Calculated properties

r²SCAN predicts that an O atom (bonded to 3 In and 1 Zn; 2.86 Å from the defect) at an O vacancy holding one H (charge -1; as H on metal; the missing O was bonded to 2 In and 1 Ga; nearest metals Ga at 1.7 Å, In at 2.6 Å, Ga at 3.2 Å, Zn at 3.3 Å and In at 3.5 Å) in amorphous InGaZnO4 of low density (4.75 g/cm³) (remark: such values missed their lab check; a learned potential made the glass; it may ionize in a larger cell; metals trap two of the electrons, and in HSE06 such forms are almost never as stable as charge +1) has a nuclear quadrupole coupling constant C_Q of ¹⁷O of 2.35 MHz and an electric field gradient asymmetry parameter of 0.81.

r²SCAN predicts that an O atom (neighbours Zn at 1.89 Å (which has 3 O), In at 2.18 Å (5 O), In at 2.27 Å (5 O), In at 2.27 Å (5 O); 2.61 Å from the defect) at an O vacancy (charge +2; the missing O was bonded to 2 In and 2 Zn; nearest metals Zn at 2.3 Å, In at 2.6 Å, Zn at 2.8 Å, In at 2.8 Å and Ga at 3.1 Å) in amorphous InGaZnO_x (In/Ga/Zn molar ratio 5/1/3) (remark: such values missed their lab check; a learned potential made the glass; includes a lasting rearrangement of the glass) has a nuclear quadrupole coupling constant C_Q of ¹⁷O of -2.12 MHz and an electric field gradient asymmetry parameter of 0.78.

LAK on r²SCAN geometries predicts that an O atom (bonded to 2 In and 1 Ga; 2.81 Å from the defect) at interstitial H (charge +1; as a hydroxyl; nearest metals Zn at 2.5 Å, In at 2.5 Å, In at 2.6 Å, Ga at 2.7 Å and In at 3.1 Å) in amorphous In-Ga-Zn oxide (In:Ga:Zn = 2:1:1) (remark: such values missed their lab check; a learned potential made the glass) has a nuclear quadrupole coupling constant C_Q of ¹⁷O of 5.42 MHz.